With r²SCAN+D3(BJ), we obtain for a neutral hydrogen interstitial (Hᵢ) in Ba₄SeTe₃ [Cmmm] (32-site supercell, all Δμ = 0 relative to the elemental phases) (remark: doubtful) a formation energy of 1.7 eV.

Calculations on a (0001)-oriented surface of intermetallic TiMo₄ [R3̄m] (18.1 Å slab) with optB86b-vdW yield a workfunction of 4.2 eV.

Calculations on a neutral Al vacancy in Ag2CuAl [P2/m] (32-atom cell) with r2SCAN yield a mean radial displacement of the defect's first coordination shell (positive outward) of -0.001 Å and a maximum host-atom displacement Δr_max of 0.180 Å.

With WC, we obtain for the (11-20) surface of KVSe2 [P63/mmc] (6.9 Å film) (remark: doubtful: the cells may differ in a second way, such as a distortion that only some of them made, so their differences needn't come from the stated change) an electron affinity χ of 2.6 eV.